A vacancy–silicon defect pair (V_N–Si_B) in h-BN (at the measured lattice, charge +1, spin 1/2, about C2 symmetry, nucleus: B with 2 N at 1.41 to 1.42 Å, with the most spin, mean of 2 alike) was studied in HSE06 (remark: in a test radical the isotropic part was over 25% off the all-electron value), where its a_iso(¹¹B) equals 182 MHz and its ¹¹B anisotropic hyperfine constant b (A∥ = a + 2b) equals 18.8 MHz.